Simulation summary

According to r2SCAN meta-GGA, Mg2Pt3Si2 [R3m] has a number of 5d electrons per platinum atom in filled states of 9.2, a centroid of the occupied Pt 5d PDOS (E$_{F}$ = 0) of -4.41 eV, a number of 3p electrons per silicon atom in filled states of 3.2 and a centroid of the occupied Si 3p PDOS (E$_{F}$ = 0) of -4.57 eV.
At the r2SCAN meta-GGA level, the Y-Pd-Zn-Ga compound YPdZnGa$_{2}$ [I$\bar{4}$m2, no. 119] shows a Ga–Ga nearest-neighbor distance of 2.43 angstrom, a nearest-neighbour Pd–Ga distance of 2.51 angstrom, a nearest-neighbour Zn–Ga distance of 2.51 angstrom and a nearest-neighbour Y–Ga distance of 3.18 angstrom.
At the r2SCAN meta-GGA level, the copper palladium selenide CuPd$_{2}$Se$_{2}$ [Ibam, no. 72] shows a DOS at E$_{F}$ of 0.81 per eV per atom.
According to r2SCAN meta-GGA, the potassium cobalt hydride K$_{3}$CoH$_{6}$ [Pnma, no. 62] has a density-of-states mass of conduction electrons of 1.1 m0, a conduction band effective density of states N$_{c}$ at 300 K of 2.8e+19 per cm³, an energy separation to the next conduction band of 0.05 eV and an energy separation ΔE to the next valence band of 0.00 eV.
According to r2SCAN meta-GGA, ordered BaZn$_{2}$Sn$_{0.5}$Ge$_{1.5}$ [P$\bar{4}$m2, no. 115] has a worst-axis ρ$_{0λ}$ of 189 ×10⁻¹⁶ Ω m².
According to r2SCAN+U, VSb$_{3}$(PO$_{4}$)$_{6}$ [R3, no. 146] has an energy separation to the next valence band of the same spin of 0.00 eV and a separation of the valence-band edges of the two spin channels of 2.09 eV.
According to r2SCAN meta-GGA, Hf2Ir5Ge [Pbam] has a density of states at the Fermi level with spin-orbit coupling of 0.35 per eV per atom.
At the r2SCAN meta-GGA level, the lanthanum tantalum nitride LaTaN$_{2}$ [Pnma, no. 62] shows an interband ε$_{2}$ at 0.5 eV of 55, an interband ε$_{2}$ at 0.75 eV of 36, an interband ε$_{2}$ at 1 eV of 23, an interband ε$_{2}$ at 1.25 eV of 19, an interband ε$_{2}$ at 1.5 eV of 17 and an interband ε$_{2}$ at 2 eV of 10.
According to r2SCAN meta-GGA, NiAsP [P2$_{1}$3, no. 198] has a Ni 3d partial density of states at the Fermi level per eV per Ni atom of 0.12, an As 4s partial density of states at the Fermi level per eV per As atom of 0.011, an As 4p partial density of states at the Fermi level per eV per As atom of 0.13 and a P 3p partial density of states at the Fermi level per eV per P atom of 0.12.
At the r2SCAN shifted to the HSE06 gap level, NaCdPO$_{4}$ [Pnma, no. 62] shows a n$_{∞}$ of 1.65, an optical dielectric constant of 2.71, a refractive index at a wavelength of 589 nm of 1.66, a zero-frequency electronic birefringence Δn(0) of 0.012, a double refraction for 589 nm light of 0.014 and an Abbe number of 60.
At the r2SCAN meta-GGA level, Mg2Au2Zn [Immm] shows an elastic constant C$_{11}$ of 141 GPa, an elastic constant C$_{12}$ of 111 GPa, an elastic constant C$_{13}$ of 49.8 GPa, an elastic constant C$_{22}$ of 142 GPa, an elastic constant C$_{23}$ of 56.2 GPa and an elastic constant C$_{33}$ of 102 GPa.
At the r2SCAN meta-GGA level, the Nb-V-Pt compound NbV$_{2}$Pt [P4$_{2}$/mmc, no. 131] shows a magnitude of the V spin magnetic moment with spin-orbit coupling of 1.11 μ_B.
At the HSE06 hybrid DFT level, OsC$_{4}$O$_{4}$Cl$_{2}$ [C2/c, no. 15] shows a calculated energy band gap of 4.22 eV.
At the r2SCAN+U+rVV10 level, the potassium sodium manganese chloride K$_{3}$NaMn$_{2}$Cl$_{9}$ [P$\bar{3}$m1, no. 164] shows a ΔE$_{f}$ of -1.85 eV per atom.
At the r2SCAN+rVV10 level, (P$_{3}$N$_{5}$H$_{5}$Cl$_{4}$)(P$_{2}$O$_{2}$NCl$_{4}$) [P$\bar{1}$, no. 2] shows a nearest-neighbour N–H distance of 1.02 angstrom, a nearest-neighbour P–O distance of 1.48 angstrom, a nearest-neighbour P–N distance of 1.56 angstrom and a nearest-neighbour P–Cl distance of 1.99 angstrom.
At the r2SCAN meta-GGA level, the francium copper titanium sulfide FrCu$_{3}$TiS$_{4}$ [P2$_{1}$/m, no. 11] shows a number of 3d electrons per copper atom in filled states of 9.7, a copper 3d band centre (filled states only, valence band top at zero) of -2.18 eV, a number of 3d electrons per titanium atom in filled states of 2.8, a titanium 3d band centre (filled states only, valence band top at zero) of -2.77 eV, a number of 3p electrons per sulfur atom in filled states of 4.9 and a sulfur 3p band centre (filled states only, valence band top at zero) of -3.44 eV.
At the r2SCAN+rVV10 level, the rubidium sodium lithium bromide RbNaLiBr$_{3}$ [C2/m, no. 12] shows an E$_{hull}$ of 36 meV/atom, an atomisation energy per atom of 3.15 eV per atom and a density ρ of 3.31 g/cc.
At the r2SCAN meta-GGA level, the Ba-Mg-Pd compound BaMg$_{3}$Pd$_{2}$ [Cmcm, no. 63] shows a ΔE$_{f}$ of -0.47 eV per atom.
At the r2SCAN+rVV10 shifted to the HSE06 gap level, KSbSeS [P$\bar{1}$, no. 2] shows a n$_{∞}$ of 2.54, an optical dielectric constant of 6.43, a refractive index at a wavelength of 589 nm of 2.96, a zero-frequency electronic birefringence Δn(0) of 0.648, a double refraction for 589 nm light of 1.048 and an energy at which direct absorption first reaches 1 per micrometre of 2.11 eV.
According to r2SCAN+rVV10, Cs$_{3}$Pa$_{2}$Se$_{5}$F$_{2}$ [I4/mmm, no. 139] has an average volume per atom of 33.7 A^3/atom.
According to r2SCAN+rVV10, In$_{2}$HfI$_{2}$Br$_{4}$ [C2/m, no. 12] has a nearest-neighbour Hf–Br distance of 2.60 angstrom, a nearest-neighbour Hf–I distance of 2.85 angstrom and a nearest-neighbour In–Br distance of 3.38 angstrom.
According to r2SCAN meta-GGA, the Fe-Ir-Cu-Ga compound FeIr$_{4}$CuGa$_{2}$ [P4/mmm, no. 123] has a Fe 3d partial density of states at the Fermi level per eV per Fe atom of 0.34, an Ir 5d partial density of states at the Fermi level per eV per Ir atom of 0.47, a Cu 3d partial density of states at the Fermi level per eV per Cu atom of 0.39, a Ga 4s partial density of states at the Fermi level per eV per Ga atom of 0.016 and a Ga 4p partial density of states at the Fermi level per eV per Ga atom of 0.10.
According to r2SCAN+U, Ni$_{3}$FeSn$_{2}$(PO$_{4}$)$_{6}$ [R3, no. 146] has a DOS at E$_{F}$ of 0.25 per eV per atom.
According to r2SCAN meta-GGA, the Nb-V-Pd compound Nb$_{6}$VPd [I4/mmm, no. 139] has a mean Bader basin volume V$_{Bader}$ of Nb of 17.2 Å³, a mean Bader basin volume V$_{Bader}$ of V of 13.9 Å³ and a mean Bader basin volume V$_{Bader}$ of Pd of 20.4 Å³.